| Crystal | Symmetry | Theory | Width of hyperbolic range [eV] | Mean interband ε2 from 800 to 2500 nm |
|---|---|---|---|---|
| tetragonal Ca2RhPdN | P4/mmm | DFT-r2SCAN | 0.00 | 31 |